| Compound | Case | Theory | Remark | Result |
|---|---|---|---|---|
| Si(100)-(2×1) with Br-saturated dimers (1 Br on each dimer Si) | one impact of a neutral 75 eV Ar atom, perpendicular impact 0.1 Å from the topmost atom (Br), trajectory 0.10 Å from Br at +2.1 Å relative to the top and 0.70 Å from Si at the top, substrate T = 0 K | r2SCAN molecular dynamics | the slab is thin for this impact; one trajectory, not a mean | kinetic energy of the atoms remaining in or on the target in the last MD frame (551 fs) 12.29 eV; ΔE$_{pot}$(t$_{end}$ = 551 fs) 28.03 eV; energy dissipated by the damping representing the surrounding solid by the end of the 551 fs run 23.38 eV |
| monoclinic HfO$_{2}$($\bar{1}$11) hydroxylated with 2.3 nm⁻² terminal OH and 2.3 nm⁻² bridging OH | one impact of a neutral 50 eV Ar atom, incident along the normal, aimed at a point 0.1 Å from the highest Hf atom, on a line that passes 1.78 Å from O 0.7 Å below the top and 0.10 Å from Hf 1.7 Å below the top, slab at 0 K | r2SCAN molecular dynamics | the pseudopotentials make the closest collision's repulsion too high; the total energy wasn't well conserved; one trajectory, not a mean | kinetic energy of the atoms remaining in or on the target in the last MD frame (476 fs) 8.97 eV; ΔE$_{pot}$(t$_{end}$ = 476 fs) 10.38 eV; energy dissipated by the damping representing the surrounding solid by the end of the 476 fs run 10.93 eV |
| clean amorphous InGaZnO$_{4}$ surface | one impact of a neutral 25 eV Ar atom, at normal incidence, lateral offsets 0.86 Å from O (2.0 Å down from the top) and 1.02 Å from Zn (2.0 Å down from the top), surface at 0 K | r2SCAN molecular dynamics | one trajectory, not a mean; a learned potential made the glass | kinetic energy of the atoms remaining in or on the target in the last MD frame (218 fs) 8.28 eV; ΔE$_{pot}$(t$_{end}$ = 218 fs) 11.77 eV; energy dissipated by the damping representing the surrounding solid by the end of the 218 fs run 2.41 eV |
| bare TiN(100) surface | one impact of a neutral 15 eV Ar atom, perpendicular incidence, impact site 0.1 Å from the centre of the largest hollow among the top atoms, path missing one top N by 1.40 Å and another top N by 1.58 Å, slab temperature 0 K | r2SCAN molecular dynamics | one trajectory, not a mean | kinetic energy of the atoms remaining in or on the target in the last MD frame (209 fs) 4.23 eV; ΔE$_{pot}$(t$_{end}$ = 209 fs) 4.45 eV; energy dissipated by the damping representing the surrounding solid by the end of the 209 fs run 2.20 eV |
| reconstructed β-Si$_{3}$N$_{4}$(0001) without any termination | one impact of a neutral 5 eV O atom, along the normal, targeting a point 0.1 Å from the highest Si, on a line 0.10 Å from Si 0.6 Å below the top and 1.66 Å from N at the top, slab at 0 K | r2SCAN molecular dynamics | the total energy wasn't well conserved; one trajectory, not a mean | kinetic energy of the atoms remaining in or on the target in the last MD frame (240 fs) 2.83 eV; ΔE$_{pot}$(t$_{end}$ = 240 fs) -1.03 eV; energy dissipated by the damping representing the surrounding solid by the end of the 240 fs run 3.48 eV |